DFT results

Q: What does DFT-PBEsol give for Ge1 Pt3 (space group #225) (at 15 GPa)?
A: The electronic density of states near the Fermi level (within about 0.2 eV) is 0.535 states/eV per atom, the ⟨vF⟩ is 6.728 10⁵ m/s, the stiffness matrix element C11 is 284.0 GPa, the stiffness matrix element C12 is 311.4 GPa and the stiffness matrix element C44 is 25.91 GPa.

Q: What does DFT-PBE give for Ca1 Li1 Mg2 (space group #123) (+2.4% (001) biaxial strain)?
A: The electronic density of states near the Fermi level (within about 0.2 eV) is 0.569 states/eV per atom and the avg. in-plane stress (+ = tension) is 0.987 GPa.

When Ni (Fm-3m) is measured, the ordered moment is 0.6 μB (fcc, for Ni, 0 K, neutron diffraction).
Task: estimate the PBEsol+SOC result for Ni.
Answer: electronic density of states near the Fermi level (within about 0.2 eV) 1.635 states/eV per atom, ⟨vF⟩ 2.841 10⁵ m/s and highest spin moment of any atom 0.649 μB

Task: estimate the DFT-PBE result for Ba2 Nb1 O6 Ru1 (space group #123) (+0.8% (110) biaxial strain).
Answer: electronic density of states near the Fermi level (within about 0.2 eV) 0.263 states/eV per atom, strain energy 1.451 meV/atom and avg. in-plane stress (+ = tension) 2.359 GPa

Q: What does DFT (LDA) give for As1 In1 Pt2 (space group #31)?
A: The electronic density of states near the Fermi level (within about 0.2 eV) is 0.289 states/eV per atom.

Task: estimate the DFT (r2SCAN) result for As1 Mn1 Pt1 (space group #216).
Answer: electronic density of states near the Fermi level (within about 0.2 eV) 0.295 states/eV per atom, ⟨vF⟩ 6.940 10⁵ m/s, spin polarization near the Fermi level 51.55 % and highest spin moment of any atom 4.062 μB

Task: estimate the DFT-PBEsol result for Nb1 O4 Ru1 (space group #65) (-1% (001) biaxial strain).
Answer: electronic density of states near the Fermi level (within about 0.2 eV) 0.637 states/eV per atom, strain energy 2.309 meV/atom and avg. in-plane stress (+ = tension) -3.410 GPa

Q: What does DFT-PBE give for Cu1 Ni1 Rh1 (space group #107)?
A: The electronic density of states near the Fermi level (within about 0.2 eV) is 1.256 states/eV per atom, the ⟨vF⟩ is 2.779 10⁵ m/s, the spin polarization near the Fermi level is -41.67 % and the highest spin moment of any atom is 0.684 μB.